Calculations on the gas-phase ligand exchange Pt(acac)2 + Zn(C2H5)2 → Pt(C2H5)(acac) + Zn(C2H5)(acac) (acac: acetylacetonate) with r2SCAN-D4//ωB97X-D3(BJ) (remark: not checked against measurements) yield an activation enthalpy at 298 K (from separated reactants, singlet path) of 76.1 kJ/mol. Calculations on the gas-phase reaction Y(OtBu)3 → Y(OH)(OtBu)2 + Me2C=CH2 with ωB97M(2)//PBE0-D3(BJ) (remark: not checked against measurements) yield an activation enthalpy at 298 K (one step) of 276.3 kJ/mol. With ωB97M(2)//PBE0-D3(BJ), we obtain for the gas-phase reaction TeH(vinyl) → TeH2 + C2H2 (remark: not checked against measurements) an activation enthalpy at 298 K (one step) of 262.5 kJ/mol. Calculations on the gas-phase reaction Ru(tmm)(CO)2 + C6H5OH → RuH(OC6H5)(tmm)(CO)2 (second reactant: a molecular model of a phenolic hydroxyl; surface modeled: an oxidised carbon mask, or a resist; tmm: trimethylenemethane) with r2SCAN-D4//ωB97X-D3(BJ) (remark: not checked against measurements) yield an activation enthalpy at 298 K (from separated reactants, triplet path) of 183.3 kJ/mol. With PBE0-D3(BJ), we obtain for the gas-phase reaction GaMe2(OiPr) + NH3 → GaMe(NH2)(OiPr) + CH4 (remark: not checked against measurements; the barrier from the reactants' complex may be much higher) an activation enthalpy at 298 K (one step, from separated reactants) of 76.7 kJ/mol and an activation entropy at 298 K and 1 bar (one step, from separated reactants) of -158 J/(mol K). Calculations on the gas-phase reaction SeEt2 + H2O → SeEt(OH) + C2H6 with PBE0-D3(BJ) (remark: not checked against measurements; the barrier from the reactants' complex may be much higher) yield an activation enthalpy at 298 K (one step, from separated reactants) of 338.7 kJ/mol and an activation entropy at 298 K and 1 bar (one step, from separated reactants) of -137 J/(mol K). With PBE0-D3(BJ), we obtain for the gas-phase reaction BMe2(iPr) → BHMe2 + propene (remark: the same calculation in ωB97M-V missed its lab check; the saddle lies below the separated products) an activation enthalpy at 298 K (one step) of 129.0 kJ/mol and an activation entropy at 298 K and 1 bar (one step) of -27 J/(mol K). Calculations on the gas-phase reaction B(OMe)3 + HF → BF(OMe)2 + MeOH with ωB97M-V//PBE0-D3(BJ) (remark: not checked against measurements; the barrier from the reactants' complex may be much higher) yield an activation enthalpy at 298 K (one step, from separated reactants) of 66.2 kJ/mol, a Gibbs energy of activation at 298 K and 1 bar (one step, from separated reactants) of 107 kJ/mol, a Gibbs energy of activation at 500 K and 1 bar (one step, from separated reactants) of 135 kJ/mol and a Gibbs energy of activation at 700 K and 1 bar (one step, from separated reactants) of 163 kJ/mol. Calculations on the gas-phase reaction Se(OtBu)2 + NH3 → Se(NH2)(OtBu) + tBuOH with PBE0-D3(BJ)//ωB97M-V (remark: not checked against measurements; the barrier from the reactants' complex may be much higher) yield an activation enthalpy at 298 K (one step, from separated reactants) of 137.8 kJ/mol. With r2SCAN-D4//ωB97X-D3(BJ), we obtain for the gas-phase reaction RhH(CO)4 + HI → RhI(CO)4 + H2 (remark: the same calculation in ωB97M-V missed its lab check on activation energies) an activation enthalpy at 298 K (from separated reactants, singlet path) of 99.1 kJ/mol. Calculations on the gas-phase reaction Al(MeCp)(CH3)2 → AlH(CH3)2 + cyclo[C(CH2)CHCHCHCH] with PBE0-D3(BJ) (remark: the same calculation in ωB97M-V missed its lab check on main-group barriers; the saddle lies below the separated products; a bond opens before this saddle, over an unknown barrier) yield an activation enthalpy at 298 K (one step) of 181.0 kJ/mol and an activation entropy at 298 K and 1 bar (one step) of -14 J/(mol K). With ωB97M-V//ωB97X-D3(BJ), we obtain for the Hf(CH3O)3(HCHO) + H2 abstraction channel of the gas-phase H + Hf(CH3O)4 reaction (remark: this method missed its lab check on activation energies) an activation enthalpy at 298 K (from separated reactants, doublet path) of 20.3 kJ/mol. Calculations on the gas-phase reaction TeH(NEtMe) → Te + HNEtMe with ωB97M(2)//PBE0-D3(BJ) (remark: not checked against measurements; the products need a change of spin) yield an activation enthalpy at 298 K (one step) of 133.7 kJ/mol. With r2SCAN+rVV10//PBE0-D3(BJ), we obtain for the gas-phase reaction SiH3F → SiHF + H2 (remark: the same calculation in ωB97M-V missed its lab check on main-group barriers) an activation enthalpy at 298 K (one step) of 256.8 kJ/mol. Calculations on the gas-phase oxidative addition NiCl2 + H2O → NiH(OH)Cl2 with PBE0-D3(BJ)//ωB97X-D3(BJ) (remark: the same calculation in ωB97M-V missed its lab check on activation energies) yield an activation enthalpy at 298 K (from separated reactants, triplet path) of 295.4 kJ/mol. Calculations on the protonolysis reaction MoCl5 + (CH3)3CNH2 → Mo((CH3)3CNH)Cl4 + HCl in the gas phase with PW6B95-D3(BJ)//ωB97X-D3(BJ) (remark: the same calculation in ωB97M-V missed its lab check on activation energies) yield an activation enthalpy at 298 K (from separated reactants, doublet path) of 15.1 kJ/mol.